r2SCAN gives Ca3 Ga2 N4 (C2/m) an E(VB) − E(VB−1) of 0.33 eV. r2SCAN gives Ca2ZrPt4Ge3 (P-4m2) a position of the reflectivity dip of 690 nm and a R_min at the reflectivity dip of 43 %.